Calculated properties

Mn on Si's site in ZrSiO4 (space group I41/amd) was studied in DD-RSH-CAM, where its distance from the Mn atom to its nearest neighbour, O (charge -1) equals 1.82 Å, its displacement of the Mn atom from the lattice site (charge -1) equals 0.00 Å, its distance from the Mn atom to its nearest neighbour, O (charge -2) equals 1.92 Å and its displacement of the Mn atom from the lattice site (charge -2) equals 0.00 Å.

Within DFT-r2SCAN, Mn on Zr's site in PbZrO3 (space group Pbam) is found to have a distance from the Mn atom to its nearest neighbour, O (charge -2) of 2.07 Å and a displacement of the Mn atom from the lattice site (charge -2) of 0.11 Å.

Within DFT-r2SCAN, a substitutional manganese impurity at the silicon site in tetragonal HfSiO$_4$ (space group #141) (remark: this charge state isn't settled) is found to have a distance from the Mn atom to its nearest neighbour, O (charge +3) of 1.61 Å and a displacement of the Mn atom from the lattice site (charge +3) of 0.00 Å.

A substitutional manganese impurity at the germanium site in alpha-quartz GeO$_2$ was studied in DD-RSH-CAM, where its distance from the Mn atom to its nearest neighbour, O (charge -1) equals 1.81 Å, its displacement of the Mn atom from the lattice site (charge -1) equals 0.19 Å, its distance from the Mn atom to its nearest neighbour, O (charge -2) equals 2.00 Å and its displacement of the Mn atom from the lattice site (charge -2) equals 0.19 Å.